Simulation summary

| Compound | System | Theory | Remark | Nearest-neighbour Sr–O distance, charge state 0 [Å] | Sr dopant offset from the lattice site at q = 0 [Å] | Nearest-neighbour Sr–O distance, charge state -2 [Å] | Sr dopant offset from the lattice site at q = -2 [Å] |
|---|---|---|---|---|---|---|---|
| tetragonal HfO2 | Sr(Hf) | HSE06 | this charge state isn't settled | 2.33 | 0.10 | 2.37 | 0.03 |